N adatom on clean IrO2(110), coverage 0.83 per nm² | RPBE (remark: the thin slab distorts; at best metastable, as a reacted form is lower in r2SCAN+rVV10; a bond of the surface opens) | shortest N-Ir bond length between adsorbate and surface 1.90 angstrom
NH2 on EtCp-precovered Ir(211) (1.6 EtCp/nm²), 1.82 nm² cell | rev-vdW-DF2 | minimum adsorbate–surface N–Ir distance 2.08 angstrom | N–H bond length in the adsorbate 1.02 angstrom